{"formula": "β-gallium(III) oxide", "sg": "C2/m", "case": "Mg_Ga–Sn_Ga center, lowest-energy configuration for each charge state", "xc": "hybrid DFT (HSE06)", "remark": "not checked against measurements", "lowest principal elastic dipole moment at charge 0 (positive sign: defect expands the lattice) [eV]": 8.7, "median of the three elastic dipole tensor eigenvalues for the defect with charge 0 (positive when the crystal tends to expand) [eV]": 10.1, "P1 in the 0 charge state (elastic dipole principal values ordered P1 ≥ P2 ≥ P3, positive for dilatation of the crystal) [eV]": 11.0}
{"formula": "4H-silicon carbide", "case": "carbon-site boron adjacent to silicon-site vanadium, lowest-energy configuration for each charge state", "xc": "DFT (r2SCAN)", "remark": "not checked against measurements", "lowest eigenvalue of the elastic dipole tensor in charge state -1, with the Fermi level at the VBM (positive for lattice expansion) [eV]": 7.7, "intermediate principal value of the force dipole tensor (elastic dipole, positive for dilation of the crystal) in the -1 charge state, EF at the valence band top [eV]": 12.9, "P_max(q = -1, EF = E_VBM), largest eigenvalue of the elastic dipole tensor (positive = expansion) [eV]": 14.8}
{"formula": "α-aluminum oxide", "case": "C_O–C_O center, lowest-energy configuration for each charge state", "xc": "DD-r²SCAN", "remark": "the supercell may bias an open shell's anisotropy; not checked against measurements", "lowest eigenvalue of the elastic dipole tensor in charge state +1, with the Fermi level at the VBM (positive for lattice expansion) [eV]": 5.7, "intermediate principal value of the force dipole tensor (elastic dipole, positive for dilation of the crystal) in the +1 charge state, EF at the valence band top [eV]": 15.2, "P_max(q = +1, EF = E_VBM), largest eigenvalue of the elastic dipole tensor (positive = expansion) [eV]": 30.5}
{"formula": "monoclinic HfO2", "sg": "P21/c", "case": "Ba on Hf's site next to Sn on Hf's site, in its lowest form at each charge", "xc": "DD-r²SCAN", "remark": "the supercell may bias an open shell's anisotropy; not checked against measurements", "lowest eigenvalue of the elastic dipole tensor in charge state -1, with the Fermi level at the VBM (positive for lattice expansion) [eV]": 18.8, "intermediate principal value of the force dipole tensor (elastic dipole, positive for dilation of the crystal) in the -1 charge state, EF at the valence band top [eV]": 24.9, "P_max(q = -1, EF = E_VBM), largest eigenvalue of the elastic dipole tensor (positive = expansion) [eV]": 37.9}
{"formula": "alpha-quartz silicon dioxide", "case": "Ga_Si–Na_i center, lowest-energy configuration for each charge state", "xc": "DFT (r2SCAN)", "remark": "not checked against measurements", "lowest principal elastic dipole moment at charge 0 (positive sign: defect expands the lattice) [eV]": 2.9, "median of the three elastic dipole tensor eigenvalues for the defect with charge 0 (positive when the crystal tends to expand) [eV]": 4.4, "P1 in the 0 charge state (elastic dipole principal values ordered P1 ≥ P2 ≥ P3, positive for dilatation of the crystal) [eV]": 10.4}
{"formula": "wurtzite GaN", "sg": "P63mc", "case": "Li on Ga's site next to Mn on Ga's site, in its lowest form at each charge", "xc": "DD-r²SCAN", "remark": "not checked against measurements", "lowest principal elastic dipole moment at charge 0 (positive sign: defect expands the lattice) [eV]": -2.8, "median of the three elastic dipole tensor eigenvalues for the defect with charge 0 (positive when the crystal tends to expand) [eV]": -1.0, "P1 in the 0 charge state (elastic dipole principal values ordered P1 ≥ P2 ≥ P3, positive for dilatation of the crystal) [eV]": 0.3}
{"formula": "cassiterite (stannic oxide)", "case": "point defect Rh_Sn, lowest-energy configuration for each charge state", "xc": "DFT (r2SCAN)", "remark": "the supercell may bias an open shell's anisotropy; not checked against measurements", "lowest principal elastic dipole moment at charge 0 (positive sign: defect expands the lattice) [eV]": -6.7, "median of the three elastic dipole tensor eigenvalues for the defect with charge 0 (positive when the crystal tends to expand) [eV]": -5.1, "P1 in the 0 charge state (elastic dipole principal values ordered P1 ≥ P2 ≥ P3, positive for dilatation of the crystal) [eV]": -4.9}